Within PBEsol, atomic N_ads on the (110) face of tungsten (W) (Im-3m) ((5 4 -1) vicinal slab, no reconstruction, steps ∥ [1-11], terraces 11.6 Å across, 1 N/8.2 Å of step, step adsorption with W coordination of 2 (terrace) and 1 (step foot)) (remark: not checked against measurements; on a coarse k-mesh; may be a saddle) is found to have an energy relative to the most stable step site of 0.35 eV.
Within PBEsol, Re_5 cluster on monolayer MoTe2 (lowest-energy structure found, unreacted with the surface) (remark: the same calculation in r2SCAN+rVV10 missed its lab check; rests on an intact structure that is metastable against reacting with the surface) is found to have a formation energy per atom relative to the bulk metal of 3.49 eV, a binding energy per atom relative to free atoms (positive = bound) of 5.30 eV and an energy to split into supported clusters of 3 and 2 atoms of 5.87 eV.
Within transition-state theory on HSE06-D3(BJ)//r2SCAN+rVV10, the reaction H(g) + CH3* → CH2* + H2(g) (abstraction by a radical) at a surface Si atom on 4H-SiC(0001), otherwise H-terminated (H on an adjacent Si, 0.98 nm² surface cell) (remark: r2SCAN+rVV10 missed its lab check on barriers) is found to have a log10 of the reaction rate per free site in s⁻¹ from the gas at 1 Torr and 1100 °C of 3.9, a log10 of the reaction rate per free site in s⁻¹ from the gas at 1 Torr and 1350 °C of 4.1 and a log10 of the reaction rate per free site in s⁻¹ from the gas at 1 Torr and 1600 °C of 4.3.
H3O⁺-mediated hydrolysis of the Si-H bond of the Si(GeH3)3-H cluster (model for SiGe) in water (direct mechanism with no adduct intermediate, 3 additional explicit waters, etchant concentration 1 mol/L) was studied in ωB97M-V/SMD//B3LYP-D4 (remark: this method missed its lab check; probably too high, as the hydronium must stay beside the bond), where its ΔG‡ at 25 °C (maximum rise in G from the reactants or any prior minimum) equals 141.1 kJ mol⁻¹, its log10 k (Eyring, per bond, k in s⁻¹, 25 °C, 1 M etchant) equals -11.9 and its log10 of the dilute-limit bimolecular TST rate constant per bond in M⁻¹ s⁻¹ at 25 °C equals -11.9.
The reaction Fe(CO)5 → Fe(CO)4* + CO (neutral ligand's displacement) on NH2/NH-terminated β-Si3N4(0001) (6.0 NH2 nm⁻², 6.0 NH nm⁻²) (in-plane supercell area 1.50 nm²) was studied in transition-state theory on ωB97M-V//r2SCAN+rVV10 (remark: not checked against measurements), where its log10 of the reaction rate per free site in s⁻¹ from the gas at 1 Torr and 100 °C equals -15.2, its log10 of the reaction rate per free site in s⁻¹ from the gas at 1 Torr and 200 °C equals -11.7, its log10 of the reaction rate per free site in s⁻¹ from the gas at 1 Torr and 300 °C equals -9.4, its log10 of the reaction rate per free site in s⁻¹ from the gas at 1 Torr and 400 °C equals -7.7, its log10 of the rate constant in s⁻¹ from the adsorbed state at 100 °C equals -8.7 and its log10 of the rate constant in s⁻¹ from the adsorbed state at 200 °C equals -4.1.
Within PBEsol on r2SCAN geometries, Ir dissolved in trimolybdenum silicide (Mo3Si) (Pm-3n) (Δμ_i ≤ 0 and vacancy E_f ≥ 0 as the only bounds on the rich limits, no limits from other compounds) (remark: not checked against measurements) is found to have an activation energy for interstitial diffusion at equilibrium under Mo-rich conditions, referenced to the most stable site of 7.51 eV and an activation energy for interstitial diffusion at equilibrium under Si-rich conditions, referenced to the most stable site of 6.87 eV.
Within HSE06 on r2SCAN geometries, Cl-doped α-Ga2O3 (R-3c) with 2.08% of the O sites substituted (1.3×10²¹ cm⁻³) (non-SOC calculation, ordered array of neutral impurities, host at its undoped r2SCAN lattice constants) (remark: this method missed its lab check) is found to have a Fermi level position above the VBM of 5.846 eV, an electron effective mass from the plasma frequency of 0.414 m_0 and a bare plasma frequency ω_p of 2.08 eV.
the transfer of one hydrogen atom from CH3CH2OH* to the surface, leaving CH2CH2OH*, on Ru(0001) initially covered with 1.9 Cp rings/nm² (slab cell with a surface area of 1.59 nm²) was studied in harmonic transition-state theory on RPBE//rev-vdW-DF2 (remark: the reactant is unbound in this method, so this means little), where its base-10 logarithm of the forward reaction rate constant in s⁻¹ at 200 °C equals 2.7, its base-10 logarithm of the forward reaction rate constant in s⁻¹ at 300 °C equals 4.3 and its base-10 logarithm of the forward reaction rate constant in s⁻¹ at 400 °C equals 5.5.
Within PBEsol ΔSCF on r2SCAN+rVV10 geometries, a C atom (bonded to H, 2 C and Ru, and to Mo of the surface) of intact adsorbed RuCp2 on clean Mo(110) (adsorbate coverage of 0.89 per nm²) (remark: its lab check passed, but had no case like this; partly dissociated, with a bond stretched by over 18%) is found to have a BE(C 1s) relative to the Fermi edge with single-line experimental calibration of 284.55 eV.
Within binary-encounter-Bethe (BEB) theory on G0W0 levels//ωB97X-D3(BJ), gaseous InH3(AsH3) (name: (arsine)trihydridoindium) (remark: not checked against measurements) is found to have a rate coefficient for ionization by electron impact (Maxwell–Boltzmann distribution, k_BT_e = 2 eV) of 4e-16 m³/s, a rate coefficient for ionization by electron impact (Maxwell–Boltzmann distribution, k_BT_e = 3 eV) of 3.1e-15 m³/s, a rate coefficient for ionization by electron impact (Maxwell–Boltzmann distribution, k_BT_e = 5 eV) of 1.9e-14 m³/s and a rate coefficient for ionization by electron impact (Maxwell–Boltzmann distribution, k_BT_e = 10 eV) of 8.8e-14 m³/s.
A C atom (in C8H13Pt; bonded to 3 H and Pt; C-Pt 2.01 Å) of reacted Pt(MeCp)Me3 (split into C8H13Pt (on Ge and Si) and CH3 (on Si)) on uncovered (100) face of Si0.5Ge0.5, reconstructed into asymmetric dimers with primitive (2×2) periodicity (adsorbate coverage of 0.82 per nm²) was studied in r2SCAN+rVV10 (remark: one random arrangement of the alloy; other products may be lower), where its bond length d(C-H) equals 1.09 Å and its height h above the top non-H atom of the adsorbate-free slab equals 2.5 Å.
A Zn atom (bonded to 5 O; 3.51 Å from the defect) at an O vacancy with one H 2.8 Å away (charge -1; as H on metal; the missing O was bonded to 1 In, 1 Ga and 2 Zn; the metals nearest to the vacant site are Ga at 1.5 Å, In at 1.8 Å, Zn at 2.7 Å, Zn at 2.9 Å and Zn at 3.0 Å) in amorphous In-Ga-Zn oxide (In:Ga:Zn = 3:1:2) was studied in r2SCAN (remark: such values missed their lab check; a learned potential made the glass; it may ionize in a larger cell; metals trap two of the electrons, and in HSE06 such forms are almost never as stable as charge +1), where its ⁶⁷Zn quadrupole coupling constant (C_Q) equals -19.9 MHz and its η (EFG) equals 0.69.
Within LAK on r2SCAN geometries, an O atom (neighbours Ga at 1.85 Å (which has 4 O), Ga at 1.89 Å (4 O), Ga at 1.99 Å (4 O); 2.43 Å from the defect) at an O vacancy holding one H (charge 0; as H on metal; the missing O was bonded to 3 Ga; nearest metals Ga at 1.6 Å, Ga at 1.9 Å, Ga at 2.3 Å, In at 3.3 Å and In at 3.7 Å) in amorphous ternary oxide containing indium and gallium in a mole ratio of 1 to 2 (remark: a learned potential made the glass; it may ionize in a larger cell; this form is never the stable one in HSE06) is found to have a s-channel spin population in the atom's projector augmented-wave sphere of 0.009 electrons and an atomic p spin population (PAW sphere) of 0.039 electrons.
the surface reaction Ti(CH3)Cl3_ads → Ti(CH2)Cl3_ads + H_ads on Ti5Si3(0001), Si/Ti termination was studied in rev-vdW-DF2 (remark: the program warned about an electronic state; it probably has a faster way to split), where its d(C–H) at the transition state for the bond being cleaved equals 1.56 Å, its absolute value of the transition-state imaginary frequency, frozen slab equals 917 cm⁻¹, its net Bader charge on the adsorbate in the activated complex equals -1.66 e and its ΔZPE‡ (forward) equals -0.19 eV.
Within G0W0@ωB97X-D3(BJ)//ωB97X-D3(BJ), gaseous SiI(OMe) (name: iodo(methoxo)silicon) (remark: not checked against measurements) is found to have an IE of occupied level 7, numbered from the top with degenerate levels merged of 20.9 eV, an IE of occupied level 8, numbered from the top with degenerate levels merged of 23.3 eV and an IE of occupied level 9, numbered from the top with degenerate levels merged of 31.9 eV.
Within optB86b-vdW on r2SCAN geometries, a Sb-for-Si substitution in dinickel silicide (Ni2Si) (Pnma) (Δμ_i ≤ 0 and vacancy E_f ≥ 0 as the only bounds on the rich limits, no limits from other compounds) (remark: not checked against measurements) is found to have a defect formation energy of dissolved Sb, Ni-rich chemical potentials, bulk Sb reference of 0.44 eV and a defect formation energy of dissolved Sb, Si-rich chemical potentials, bulk Sb reference of 2.05 eV.